## tetragonal TiAlN2 (space group I4_1/amd), B trapped at a vacancy of Al, B coordinated to 3 N, one Ti atom shifted from its own site onto the Al sublattice
r²SCAN results
minimum B-N distance: 1.50 Å
distance from B to the nearest ideal Ti lattice site (vacant): 0.95 Å